{"compound": "Ti3Cu2", "space_group": "I4/mmm, tetragonal", "method": "r²SCAN", "density of states within about 0.2 eV of the Fermi level [states/eV per atom]": 1.034}